Formula, Symmetry, Case, Method, Result
Cs3SO4F, I4/mcm, -, r2SCAN meta-GGA, elastic constant C33 51.01 GPa; elastic constant C44 15.01 GPa; Poisson's ratio (Hill average) 0.292; longitudinal speed of sound in a polycrystal 3.226 km/s; transverse speed of sound in a polycrystal 1.748 km/s; elastic Debye temperature 209.6 K
Mo3AlC2, P63/mmc, -, DFT (PBEsol), elastic constant C33 376.5 GPa; elastic constant C44 120.3 GPa; Poisson's ratio (Hill average) 0.289; longitudinal speed of sound in a polycrystal 7.051 km/s; transverse speed of sound in a polycrystal 3.838 km/s; elastic Debye temperature 553.3 K
W4Ag, I4/m, -, r2SCAN meta-GGA, elastic constant C33 383.7 GPa; elastic constant C44 106.2 GPa; Poisson's ratio (Hill average) 0.359; longitudinal speed of sound in a polycrystal 4.630 km/s; transverse speed of sound in a polycrystal 2.171 km/s; elastic Debye temperature 287.7 K
tetragonal Ta-Pd compound TaPd8, "I4/mmm, #139", -, r2SCAN meta-GGA, elastic constant C33 247.7 GPa; elastic constant C44 98.69 GPa; Poisson's ratio (Hill average) 0.347; longitudinal speed of sound in a polycrystal 4.775 km/s; transverse speed of sound in a polycrystal 2.310 km/s; elastic Debye temperature 313.2 K
MgZn3S2Se2, R3m, -, DFT (PBEsol), elastic constant C33 116.8 GPa; elastic constant C44 20.50 GPa; Poisson's ratio (Hill average) 0.328; longitudinal speed of sound in a polycrystal 4.852 km/s; transverse speed of sound in a polycrystal 2.453 km/s; elastic Debye temperature 293.8 K
rhombohedral La-Y compound LaY4, "R-3m, #166", -, DFT (PBEsol), elastic constant C33 81.20 GPa; elastic constant C44 22.15 GPa; Poisson's ratio (Hill average) 0.244; longitudinal speed of sound in a polycrystal 3.703 km/s; transverse speed of sound in a polycrystal 2.153 km/s; elastic Debye temperature 225.3 K
tetragonal GaBP2, "P-4m2, #115", at the lattice parameters of GaBAs2, optB88-vdW, elastic constant C33 132.6 GPa; elastic constant C44 63.39 GPa; Poisson's ratio (Hill average) 0.074; longitudinal speed of sound in a polycrystal 6.455 km/s; transverse speed of sound in a polycrystal 4.378 km/s; elastic Debye temperature 533.4 K
tetragonal ordered CuSn0.5Si0.5P2, "I-4, #82", -, r2SCAN meta-GGA, elastic constant C33 123.7 GPa; elastic constant C44 34.96 GPa; Poisson's ratio (Hill average) 0.377